* InGaZnO₄ in a low-density amorphous state at 4.75 g/cm³, Ga atom (bonded to 4 O; 3.20 Å from the defect) at an O vacancy (charge +2; the missing O was bonded to 1 In, 1 Ga and 1 Zn; nearest metals Zn at 1.9 Å, In at 2.2 Å, Ga at 2.5 Å, Ga at 3.2 Å and Ga at 3.3 Å): DFT-r2SCAN (remark: not checked against measurements; a learned potential made the glass; without the cell's charged background, about 0.2 eV higher per unit of positive charge; with the core hole its sign may differ) Ga 1s binding energy shift without final-state effects, relative to the Ga average in the defect-free film 0.59 eV, initial-state chemical shift of the Ga 1s XPS binding energy from the same atom's defect-free value 0.69 eV